Computed values

With HSE06, we obtain for the (100) face of CaB2C2 (space group I4/mcm, #140) (film thickness 10.7 Å) a surface energy of 2.43 J/m^2.

With HSE06+D3, we obtain for In3GaTe2Se2 (space group Pm, #6) (remark: doubtful: the cell may not be fully relaxed) an atomic volume of 32.6 A^3/atom.